Calculated properties

When MnSr5O7 (No. 123) is calculated with DFT (r2SCAN), the highest magnetic moment on any atom is 2.38 μB, the magnetisation μ_0M is 0.00 T and the energy by which FM order is favored over the best competing order is -93 meV per magnetic atom. We ran r2SCAN+rVV10 on β-AuSe and found that its density is 9.78 g/cm3, its signed distance to the hull of all other phases (positive above) is -55 meV atom⁻¹, its atomization energy per atom is 3.35 eV per atom and its N(E_F) is 0.04 per eV per atom.